Calculated properties

DFT-HSE06 predicts that oxygen-vacancy–fluorine complex near the interface of an amorphous HfO2 film on amorphous InGaZn4O7 (depth in a-InGaZn4O7 = 0.9 Å, relative to interface 2) (remark: one site in one model; a nearby site is lower; a lower state of another sort isn't counted; a lower structure may be missing; not checked against measurements) has an EB, positive when bound, relative to interstitial F 6.1 Å deep in amorphous InGaZn4O7, EF = E_VBM of amorphous InGaZn4O7 of 3.28 eV and a binding energy of F relative to interstitial F at 6.1 Å into the amorphous InGaZn4O7, positive for bound, EF at the a-InGaZn4O7 midgap of 3.28 eV.